Simulation summary

BaLaH5 (C2/c) by r²SCAN -> frequency of the lowest Γ-point optical mode (negative values denote imaginary frequencies) -251.5 cm⁻¹
antifluorite Mg₂Ge by PET-MAD-S 1.6 (machine-learned potential) -> frequency of the lowest Γ-point optical mode (negative values denote imaginary frequencies) 217.0 cm⁻¹
K₃O₄Br (I4/mmm) by SevenNet-0 (machine-learned potential) -> frequency of the lowest Γ-point optical mode (negative values denote imaginary frequencies) -95.11 cm⁻¹
antiperovskite La₃InO by MACE-MPA-0 (machine-learned potential) -> frequency of the lowest Γ-point optical mode (negative values denote imaginary frequencies) 64.56 cm⁻¹
MgZrAuAg (F-43m) by PBEsol+SOC -> frequency of the lowest Γ-point optical mode (negative values denote imaginary frequencies) 83.93 cm⁻¹
ordered GeS₀.₅Se₀.₅ (I4₁/amd) by WC -> frequency of the lowest Γ-point optical mode (negative values denote imaginary frequencies) -95.73 cm⁻¹
PbSnSe₂ (P4/mmm), (001)-plane biaxial strain: +1.6% by r²SCAN -> frequency of the lowest Γ-point optical mode (negative values denote imaginary frequencies) -80.12 cm⁻¹
Sn3Se4 (Pbam), on the lattice of Pb3Se4 by PET-MAD-S 1.6 (machine-learned potential) -> frequency of the lowest Γ-point optical mode (negative values denote imaginary frequencies) 19.06 cm⁻¹